crystal; space group; system; theory; remark; EA [eV]
tetragonal ordered Ga₀.₂Al₀.₈Sb(100) surface; I4̄m2, No. 119; slab thickness = 8.7 Å; SCAN; -; 4.1
monoclinic AuTlBr₄; C2/m, No. 12; 2D sheet, 1-layer; HSE06; -; 5.4
orthorhombic Cd₃S₂Te(010) surface; Imm2, No. 44; slab thickness = 6.4 Å; LDA; -; 4.3
monoclinic ordered PtS₀.₇₅Se₁.₂₅; Pm, No. 6; 2D sheet, 1-layer; rVV10; doubtful; 4.6
monoclinic MgCd₅Te₆(010) surface; Cm, No. 8; slab thickness = 20.6 Å; HSE06; -; 3.8
monoclinic K₅H₃F₂(010) surface; C2/m, No. 12; slab thickness = 5.8 Å; MS1; -; 0.6
In2PSb; -; (110) film, about 9 Å thick, with As for the outermost P; PBEsol; -; 3.9
SnZnSSe; R3m; sheet, 2 layers; rSCAN; doubtful; 4.0
monoclinic SrWO₄(010) surface; P2/c, No. 13; slab thickness = 5.8 Å; HISS; -; 1.7
tetragonal AcZnAsO(100) surface; P4/nmm, No. 129; slab thickness = 6.2 Å; mTASK; -; 1.6
tetragonal RuB(110) surface; I4₁md, No. 109; slab thickness = 4.0 Å; r2SCAN; -; 4.9
monoclinic KTaO₃(001) surface; C2/c, No. 15; slab thickness = 10.5 Å; PBEsol; -; 2.5
GaB3N3P; P3m1; (11-20) surface, 4.3 Å film; optPBE-vdW; -; 4.8
monoclinic Mo₂VSe₅Te; Cm, No. 8; 2D sheet, 1-layer; r2SCAN; doubtful; 5.3
monoclinic W₄MoS₇Se₃; Cm, No. 8; 2D sheet, 2L; rVV10; doubtful; 4.3
tetragonal FrTl₂Cl₃(100) surface; I4/mmm, No. 139; slab thickness = 7.0 Å; N12-SX; -; 2.1